Task: estimate the r²SCAN with HSE06 band edges result for an interstitial hydrogen atom in β-Mg2P2O7 (C2/m) (at the allowed chemical potentials that minimize its formation energy).
Answer: defect formation energy E^f for a mid-gap Fermi level 1.60 eV

Task: estimate the r2SCAN meta-GGA result for a random alloy of V3Si0.5Ga0.5 (Pm-3n).
Answer: ΔE_mix 5.7 meV atom⁻¹, regular solution parameter Ω 0.092 eV per shared site, total spin moment per atom 0.00 Bohr magnetons per atom, D_calc 6.32 g/cm³ and (V − V_Vegard)/V_Vegard -0.9 %

Q: What does r²SCAN with HSE06 band edges give for lithium at the beryllium position in mercury beryllium selenide HgBeSe2 (I-42d) (remark: further charges may be stable)?
A: The (-/+) defect level above the top of the valence band is 0.08 eV and the (-/+) defect level below the bottom of the conduction band is 1.78 eV.

Q: What does r²SCAN with HSE06 band edges give for Mg on Ga's site in BaGa(BO3)F2 (P63/m) (remark: further charges may be stable)?
A: The zero-phonon line (ZPL) for electron capture at q = 0 is 5.08 eV, the relaxation energy for electron capture in charge state 0 is 1.51 eV, the mean phonon energy of the q → q − 1 electron-capture transition with q = 0 is 83 meV, the Huang–Rhys factor S (lower bound, electron capture, q = 0) is 18.3, the classical nonradiative multiphonon (NMP) barrier for electron capture in charge state 0 is 2.11 eV and the PL band maximum ħω_max for radiative capture of a CBM electron in charge state 0 is 3.57 eV.

Q: What does r²SCAN+rVV10 with HSE06 band edges give for a selenium-on-thallium antisite defect in Tl2GeSe3 (P-1) (on the 2i (0.11, 0.44, 0.33) site)?
A: The (-/+) defect level above the top of the valence band is 0.65 eV and the (-/+) defect level below the bottom of the conduction band is 0.94 eV.

Task: estimate the PBE0 result for Be on Ga's site next to Fe on Ga's site in beta-Ga2O3 (C2/m).
Answer: (0/+) defect level above the top of the valence band 1.22 eV, (-/0) defect level above the top of the valence band 1.69 eV and (2-/-) defect level above the top of the valence band 4.53 eV

Q: What does r²SCAN+rVV10 give for PtGeSeS2(100) surface (C2/m) (top layer S, then PtS)?
A: The γ_surf is 0.18 J/m².

Task: estimate the r²SCAN+U+rVV10 result for a neutral cobalt vacancy in CoMoTeO6 (P21212) (Co-rich growth conditions).
Answer: total moment difference (final − initial) 5 μ_B

Q: What does r2SCAN meta-GGA give for 2H-CuScO2(21-30) surface (top layer CuO2, then 2 Sc, from the bulk band edges)?
A: The ionization potential (IP) is 4.52 eV.

Q: What does HSE06 hybrid DFT give for orthorhombic Ru2Ge3(100) surface (top layer Ge, then 2 Ru, from the bulk band edges)?
A: The ionization potential (IP) is 4.59 eV.

Q: What does r²SCAN with HSE06 band edges give for S on In's site in Sc3InS6 (R3) (in the growth that favours it most)?
A: The defect formation energy E^f for a mid-gap Fermi level is 1.91 eV.

Task: estimate the r²SCAN+rVV10 result for Cs2Ge2Se5(010) surface (C2/c) (top layer Se, then 2 Se).
Answer: γ_surf 0.20 J/m²

Q: What does r2SCAN meta-GGA give for InBF4(001) surface (Pnma) (top layer F, then F and In, from the bulk band edges)?
A: The ionization potential (IP) is 7.16 eV.

Q: What does r2SCAN meta-GGA give for the (210) surface plane of tungsten cobalt boride WCoB (Pnma) (top layer B, then W)?
A: The E_vac − E_F is 5.01 eV.

Q: What does r2SCAN meta-GGA give for the (110) surface plane of bismuth molybdenum oxide Bi2MoO6 (Cmce) (top layer O, then Bi, O and MoO2)?
A: The O surface-atom displacement along the outward normal, referenced to the slab center is -0.09 Å.

Q: What does RPA+ on r²SCAN's orbitals give for S migration by the interstitial mechanism in C (diamond-cubic, charge 0) (remark: r2SCAN's own value at that k-point differs by 0.52 eV from that with the cell's usual sampling, so the defect's levels disperse or its state differs)?
A: The E_m (3D) is 3.65 eV.